Calculated properties

Q: What does DFT-r2SCAN give for La2Pd3AuGe4 (space group P-4m2)?
A: The ρλ product along the least favorable axis is 21.5 ×10⁻¹⁶ Ω m².

Q: What does DFT-r2SCAN give for tetragonal Fe<sub>2</sub>CrAl (space group No. 123)?
A: The ρλ product along the least favorable axis is 12.8 ×10⁻¹⁶ Ω m².

Q: What does DFT-r2SCAN give for tetragonal LaRhAgSn<sub>2</sub> (space group No. 129)?
A: The ρλ product along the least favorable axis is 27.5 ×10⁻¹⁶ Ω m².

Q: What does DFT-r2SCAN give for monoclinic Fe<sub>2</sub>CoNi<sub>8</sub> (space group No. 12)?
A: The ρλ product along the least favorable axis is 11.0 ×10⁻¹⁶ Ω m² and the charge-current spin polarization P<sub>j</sub> is 79 %.

Q: What does DFT-r2SCAN give for tetragonal Zr<sub>5</sub>Co<sub>2</sub>Pt (space group No. 140)?
A: The ρλ product along the least favorable axis is 26.7 ×10⁻¹⁶ Ω m².

Task: estimate the DFT-r2SCAN result for orthorhombic RhPt<sub>3</sub>Al (space group No. 63).
Answer: ρλ product along the least favorable axis 36.9 ×10⁻¹⁶ Ω m²

Task: estimate the DFT-r2SCAN result for monoclinic Ba<sub>2</sub>Rh<sub>2</sub>Sn<sub>3</sub> (space group No. 12).
Answer: ρλ product along the least favorable axis 34.4 ×10⁻¹⁶ Ω m²

Task: estimate the DFT-r2SCAN result for orthorhombic Hf<sub>3</sub>ZrCo<sub>2</sub> (space group No. 42).
Answer: ρλ product along the least favorable axis 21.6 ×10⁻¹⁶ Ω m²

Task: estimate the DFT-r2SCAN result for NbNi6In (space group P4/mmm).
Answer: ρλ product along the least favorable axis 48.8 ×10⁻¹⁶ Ω m²

Q: What does DFT-r2SCAN give for monoclinic Y<sub>4</sub>PtSe<sub>2</sub>S (space group No. 10)?
A: The ρλ product along the least favorable axis is 31.3 ×10⁻¹⁶ Ω m².

Q: What does DFT-r2SCAN give for tetragonal Y<sub>2</sub>PdZn (space group No. 123)?
A: The ρλ product along the least favorable axis is 14.2 ×10⁻¹⁶ Ω m².

Task: estimate the r2SCAN+rVV10 result for monoclinic Ba<sub>3</sub>Zn<sub>2</sub>Sb<sub>4</sub> (space group No. 12).
Answer: ρλ product along the least favorable axis 191 ×10⁻¹⁶ Ω m²

Q: What does DFT-r2SCAN give for monoclinic Sc<sub>6</sub>Ge<sub>2</sub>Te<sub>3</sub>S (space group No. 12)?
A: The ρλ product along the least favorable axis is 46.0 ×10⁻¹⁶ Ω m².

Task: estimate the DFT-r2SCAN result for hexagonal Sc<sub>2</sub>VFe<sub>3</sub> (space group No. 194).
Answer: ρλ product along the least favorable axis 21.8 ×10⁻¹⁶ Ω m² and charge-current spin polarization P<sub>j</sub> 45 %

Q: What does DFT-r2SCAN give for hexagonal Ti<sub>4</sub>ZnInN<sub>2</sub> (space group No. 187)?
A: The ρλ product along the least favorable axis is 30.1 ×10⁻¹⁶ Ω m².

Task: estimate the DFT-r2SCAN result for Sc3Cu4Zn2 (space group C2/m).
Answer: ρλ product along the least favorable axis 20.3 ×10⁻¹⁶ Ω m²

Task: estimate the DFT-r2SCAN result for rhombohedral CaMg<sub>2</sub>Zn<sub>9</sub> (space group No. 166).
Answer: ρλ product along the least favorable axis 16.0 ×10⁻¹⁶ Ω m²

Task: estimate the DFT-r2SCAN result for tetragonal Hf<sub>3</sub>Re<sub>2</sub>Zn (space group No. 123).
Answer: ρλ product along the least favorable axis 17.4 ×10⁻¹⁶ Ω m²

Task: estimate the DFT-r2SCAN result for tetragonal Fe<sub>2</sub>NiRh (space group No. 139).
Answer: ρλ product along the least favorable axis 8.27 ×10⁻¹⁶ Ω m² and charge-current spin polarization P<sub>j</sub> 46 %

Q: What does DFT-r2SCAN give for orthorhombic Co<sub>3</sub>Si (space group No. 59)?
A: The ρλ product along the least favorable axis is 11.4 ×10⁻¹⁶ Ω m² and the charge-current spin polarization P<sub>j</sub> is 80 %.

Q: What does DFT-r2SCAN give for monoclinic Pd<sub>6</sub>Ag<sub>5</sub>Sn (space group No. 10)?
A: The ρλ product along the least favorable axis is 19.0 ×10⁻¹⁶ Ω m².

Q: What does DFT-r2SCAN give for monoclinic Fe<sub>3</sub>Ga<sub>4</sub> (space group No. 12)?
A: The ρλ product along the least favorable axis is 57.4 ×10⁻¹⁶ Ω m².

Task: estimate the DFT-r2SCAN result for PdAgAu2Sn6 (space group P21/c).
Answer: ρλ product along the least favorable axis 19.8 ×10⁻¹⁶ Ω m²

Q: What does r2SCAN+rVV10 give for orthorhombic Y<sub>5</sub>Au<sub>2</sub>Te<sub>2</sub> (space group No. 64)?
A: The ρλ product along the least favorable axis is 90.3 ×10⁻¹⁶ Ω m² and the charge-current spin polarization P<sub>j</sub> is -48 %.